Calculated properties

We ran optB88-vdW//rev-vdW-DF2 on the reaction Ru(acac)3(g) + 3/2 CH3OH(g) → Ru(s) + 6 C2H4(g) + 3 CO2(g) + 3/2 HCHO(g) (acac: acetylacetonate) (remark: this method missed its lab check, putting depositions too far uphill) and found that its electronic reaction energy is 4.76 eV, its reaction free energy with each gas at 1 bar (200 °C) is -1.79 eV, its reaction free energy with each gas at 1 bar (300 °C) is -3.02 eV and its reaction free energy with each gas at 1 bar (400 °C) is -4.22 eV. When the reaction TiBr4(g) + 10/3 SiH3CH3(g) → TiSi2(s) + 4/3 SiBr3CH3(g) + 4 H2(g) + 2 CH4(g) is calculated with rev-vdW-DF2 (remark: this method missed its lab check, putting depositions too far uphill), the electronic reaction energy is -1.00 eV, the reaction free energy with each gas at 1 bar (200 °C) is -2.28 eV, the reaction free energy with each gas at 1 bar (300 °C) is -2.53 eV and the reaction free energy with each gas at 1 bar (400 °C) is -2.80 eV. When the reaction MoH2(EtCp)2(g) + 4 CH3CH(CH3)OH(g) → Mo(s) + 4 CH3C(CH3)O(g) + 7 C2H4(g) is calculated with r²SCAN+rVV10//rev-vdW-DF2 (remark: this method missed its lab check, putting depositions too far uphill), the electronic reaction energy is 6.05 eV, the reaction free energy with each gas at 1 bar (200 °C) is 0.31 eV, the reaction free energy with each gas at 1 bar (300 °C) is -0.77 eV and the reaction free energy with each gas at 1 bar (400 °C) is -1.83 eV. We ran optB88-vdW//rev-vdW-DF2 on the reaction 2 NiCp2(g) + 2 SiHCl3(g) + 2 H2(g) → Ni2Si(s) + SiCl4(g) + 4 CpH(g) + 2 HCl(g) (remark: this method missed its lab check, putting depositions too far uphill) and found that its electronic reaction energy is -1.69 eV, its reaction free energy with each gas at 1 bar (200 °C) is -2.21 eV, its reaction free energy with each gas at 1 bar (300 °C) is -2.37 eV and its reaction free energy with each gas at 1 bar (400 °C) is -2.51 eV. We ran rev-vdW-DF2 on the reaction Ru(C6H6)(chd)(g) + 3 [Al(N(CH3)2)3]2(g) → RuAl6(s) + chd(g) + C6H6(g) + 17/2 HN(CH3)2(g) + 19/2 CH3NCH2(g) + 1/2 H2(g) (chd: 1,3-cyclohexadiene) (remark: this method missed its lab check, putting depositions too far uphill) and found that its electronic reaction energy is 18.37 eV, its reaction free energy with each gas at 1 bar (200 °C) is 3.78 eV, its reaction free energy with each gas at 1 bar (300 °C) is 1.00 eV and its reaction free energy with each gas at 1 bar (400 °C) is -1.76 eV. We ran r²SCAN+rVV10//rev-vdW-DF2 on the reaction Ir(CH2CHCH2)3(g) + 51/4 O2(g) → Ir(s) + 9 CO2(g) + 15/2 H2O(g) (remark: this method missed its lab check, putting depositions too far uphill) and found that its electronic reaction energy is -54.25 eV, its reaction free energy with each gas at 1 bar (200 °C) is -55.50 eV, its reaction free energy with each gas at 1 bar (300 °C) is -55.83 eV and its reaction free energy with each gas at 1 bar (400 °C) is -56.17 eV. When the reaction NiCp2(g) + 2 SiH3N(CH3)2(g) → NiSi2(s) + 2 CpH(g) + 2 HN(CH3)2(g) + H2(g) is calculated with optB88-vdW//rev-vdW-DF2 (remark: this method missed its lab check, putting depositions too far uphill), the electronic reaction energy is -1.43 eV, the reaction free energy with each gas at 1 bar (200 °C) is -2.37 eV, the reaction free energy with each gas at 1 bar (300 °C) is -2.60 eV and the reaction free energy with each gas at 1 bar (400 °C) is -2.82 eV. When the reaction Ru(Me-amd)2(CO)2(g) + 1/3 Si3H8(g) → RuSi(s) + 2 CH3NCCH2(g) + 2 HCN(g) + 2 CO(g) + 13/3 H2(g) (Me-amd: N,N'-dimethylacetamidinate) is calculated with optB88-vdW//rev-vdW-DF2 (remark: this method missed its lab check, putting depositions too far uphill), the electronic reaction energy is 7.61 eV, the reaction free energy with each gas at 1 bar (200 °C) is 0.49 eV, the reaction free energy with each gas at 1 bar (300 °C) is -0.76 eV and the reaction free energy with each gas at 1 bar (400 °C) is -2.01 eV. We ran r²SCAN+rVV10//rev-vdW-DF2 on the reaction NbCl5(g) + 13/2 SiH3Cl(g) → NbSi2(s) + 5/4 SiCl4(g) + 13/4 SiH2Cl2(g) + 13/2 H2(g) (remark: this method missed its lab check, putting depositions too far uphill) and found that its electronic reaction energy is -2.73 eV, its reaction free energy with each gas at 1 bar (200 °C) is -4.33 eV, its reaction free energy with each gas at 1 bar (300 °C) is -4.62 eV and its reaction free energy with each gas at 1 bar (400 °C) is -4.92 eV. We ran r²SCAN+rVV10//rev-vdW-DF2 on the gas-to-solid reaction forming one TaSi2(s) from TaI5(g) and 13/8 Si2H6(g), with 5/4 SiI4(g) and 39/8 H2(g) as by-products (remark: this method missed its lab check, putting depositions too far uphill) and found that its electronic reaction energy is -1.90 eV, its reaction free energy with each gas at 1 bar (200 °C) is -3.67 eV, its reaction free energy with each gas at 1 bar (300 °C) is -3.99 eV and its reaction free energy with each gas at 1 bar (400 °C) is -4.33 eV. We ran rev-vdW-DF2 on the reaction MoOCl4(g) + 6 Si2Cl6(g) + H2(g) → MoSi2(s) + 10 SiCl4(g) + H2O(g) (remark: this method missed its lab check, putting depositions too far uphill) and found that its electronic reaction energy is -4.10 eV, its reaction free energy with each gas at 1 bar (200 °C) is -5.51 eV, its reaction free energy with each gas at 1 bar (300 °C) is -5.79 eV and its reaction free energy with each gas at 1 bar (400 °C) is -6.05 eV. When the reaction Rh(EtCp)(CO)2(g) + 16 H2O(g) → Rh(s) + 9 CO2(g) + 41/2 H2(g) is calculated with RPBE//rev-vdW-DF2 (remark: this method missed its lab check, putting depositions too far uphill), the electronic reaction energy is 6.10 eV, the reaction free energy with each gas at 1 bar (200 °C) is -3.66 eV, the reaction free energy with each gas at 1 bar (300 °C) is -4.95 eV and the reaction free energy with each gas at 1 bar (400 °C) is -6.28 eV. We ran optB88-vdW//rev-vdW-DF2 on the reaction 1/2 Mo(s) + H2O(g) → 1/2 MoO2(s) + H2(g) (remark: not checked against measurements) and found that its electronic reaction energy is -0.90 eV, its reaction free energy with each gas at 1 bar (200 °C) is -0.86 eV, its reaction free energy with each gas at 1 bar (300 °C) is -0.81 eV and its reaction free energy with each gas at 1 bar (400 °C) is -0.77 eV. We ran rev-vdW-DF2 on the reaction WOCl4(g) + 7 SiHCl3(g) → WSi2(s) + 4 SiCl4(g) + SiCl3OH(g) + 6 HCl(g) (remark: this method missed its lab check, putting depositions too far uphill) and found that its electronic reaction energy is 1.00 eV, its reaction free energy with each gas at 1 bar (200 °C) is -0.45 eV, its reaction free energy with each gas at 1 bar (300 °C) is -0.75 eV and its reaction free energy with each gas at 1 bar (400 °C) is -1.05 eV. When the reaction 3 IrF6(g) + 19 SiH2I2(g) → Ir3Si5(s) + 9/2 SiF4(g) + 19/2 SiI4(g) + 19 H2(g) is calculated with optB88-vdW//rev-vdW-DF2 (remark: this method missed its lab check, putting depositions too far uphill), the electronic reaction energy is -46.11 eV, the reaction free energy with each gas at 1 bar (200 °C) is -50.27 eV, the reaction free energy with each gas at 1 bar (300 °C) is -51.02 eV and the reaction free energy with each gas at 1 bar (400 °C) is -51.82 eV. When the reaction Ni(iPr-dad)2(g) + SiHCl3(g) + H2(g) → NiSi(s) + 2 CH3C(CH2)NH2(g) + 2 CH2CNH(g) + 3 C2H4(g) + 3 HCl(g) (iPr-dad: 1,4-diisopropyl-1,4-diazabutadiene) is calculated with optB88-vdW//rev-vdW-DF2 (remark: this method missed its lab check, putting depositions too far uphill), the electronic reaction energy is 7.90 eV, the reaction free energy with each gas at 1 bar (200 °C) is 1.48 eV, the reaction free energy with each gas at 1 bar (300 °C) is 0.26 eV and the reaction free energy with each gas at 1 bar (400 °C) is -0.95 eV.